First-principles data

## Rb2RuF6 (rubidium ruthenium fluoride) in P-3m1
LDA results
magnetic moment: 0.2 μB per atom

## RbKNaCuF6 in F-43m
HSEsol results
magnetic moment: 0.2 μB per atom

## Bi3RuSc2O9 in P-3m1, on the lattice of Bi3RuFe2O9
HSE06 results
magnetic moment: 0.1 μB per atom

## intermetallic MnCu2Zn in P4/mmm, (001)-plane biaxial strain: -0.5%
PBEsol results
magnetic moment: 0.0 μB per atom

## Ba2MnP2O8 in C2/m, (001)-plane biaxial strain: +0.8%
HISS results
magnetic moment: 0.4 μB per atom

## FePd2Se2 in Ibam, -2.4% uniaxial strain along [010]
EV93 results
magnetic moment: 0.1 μB per atom

## OsTlBr6 (osmium thallium bromide) in R-3m
SCAN+rVV10 results
magnetic moment: 0.0 μB per atom

## intermetallic MoAu8 in I4/mmm
vdW-DF-cx results
magnetic moment: 0.2 μB per atom

## MnGa2SbO8 in Cmmm, at a pressure of 15 GPa
HSE06 results
magnetic moment: 0.2 μB per atom

## intermetallic Co2NiPd in P4/nmm
LDA results
magnetic moment: 1.1 μB per atom

## RbEuSe2 (rubidium europium selenide) in R-3m
r2SCAN results
magnetic moment: 1.5 μB per atom

## intermetallic LiMnAu2 in Fm-3m
PBEsol results
magnetic moment: 1.0 μB per atom

## Ti2Re2S7Se in P3m1, at a pressure of 2 GPa
r2SCAN+D3(BJ) results
magnetic moment: 0.1 μB per atom

## LuNiO3 in Pnma, +4.5% shear strain between [010] and [100]
r2SCAN results
magnetic moment: 0.2 μB per atom

## Hf2TiO5 in Cmc21, at 4 GPa
r2SCAN+D3(BJ) results
magnetic moment: 0.2 μB per atom

## intermetallic Hf8NiCo3 in P4/mmm, (001)-plane biaxial strain: +2.25%
PBEsol results
remark: doubtful: two programs disagree under PBEsol
magnetic moment: 0.1 μB per atom

## NiVO4 in C2/m, +3% uniaxial strain along [010], other dimensions held
PBEsol results
magnetic moment: 0.1 μB per atom

## Cs3RbRhO4 (cesium rubidium rhodium oxide) in Cm, sheared by +1.8% between the [010] and [100] axes
LDA results
magnetic moment: 0.3 μB per atom

## uranium diarsenide (UAs2) in P4/nmm
HSE06 results
magnetic moment: 0.7 μB per atom

## PuGe3 (plutonium germanide) in Pm-3m
PBEsol+SOC results
remark: not the ground state
magnetic moment: 1.0 μB per atom

## copper cobalt tin sulphide (Cu2CoSnS4) in Fmm2
LDA results
magnetic moment: 0.0 μB per atom

## V2MnS4Se2 in P3m1
rev-vdW-DF2 results
magnetic moment: 0.3 μB per atom

## mercury chromite (HgCr2O4) in I4_1/amd, (100)-plane biaxial strain: -2%
r2SCAN results
magnetic moment: 0.0 μB per atom

## CoAgAl in P3m1
PBEsol+SOC results
magnetic moment: 0.5 μB per atom

## intermetallic RhCo6Pt in P4/mmm, (100)-plane biaxial strain: -1.5%
r2SCAN results
magnetic moment: 1.6 μB per atom

## RbCuInF6 (rubidium copper indium fluoride) in P-31m
HLE17 results
magnetic moment: 0.1 μB per atom

## intermetallic CrRuIrGa in R3m, +1% strain applied along the [1-100] axis
HSEsol results
magnetic moment: 0.0 μB per atom

## intermetallic YCrNi4 in F-43m
rMS-RPBEl results
magnetic moment: 0.9 μB per atom

## intermetallic Co4Ga in I4/m, moments aligned ferromagnetically
PBEsol results
magnetic moment: 1.0 μB per atom

## LaRuVSi2 (lanthanum ruthenium vanadium silicide) in I-4m2
r2SCAN+SOC results
magnetic moment: 0.2 μB per atom

## CdI2-type vanadium(IV) telluride
MS0 results
magnetic moment: 0.5 μB per atom

## Fe6GeO8 in Fm-3m, at a pressure of 6 GPa
HSEsol results
magnetic moment: 0.8 μB per atom